DFT results

ordered GaP0.4As0.6 (Cm, No. 8), neutral missing As atom (V_{As}) (site 1 of 2), 30 atoms per supercell, pure elements as reference
functional: MACE-MPA-0 (machine-learned potential)
formation energy: 2.66 eV

Fe2CoPt (Immm, No. 71), (010) facet, film thickness 8.5 Å
functional: LDA
work function: 5.41 eV

hcp Pd (P63/mmc), (0001) surface, 13.9 Å film
functional: GGA-PBEsol
remark: doubtful: it includes the strain energy of another functional's geometry
surface energy: 1.62 J/m2
experiment: Pd (fcc, Fm-3m): mean surface energy = 2.1 J/m²

ordered Ga0.5Al0.5BiO3 (R3, No. 146)
functional: GGA-PBE
remark: doubtful: the cell and its end members may not have kept one structure
energy of mixing from Bi3AlO6 and Ga3AlO6 in the R3 structure: -45.76 meV/atom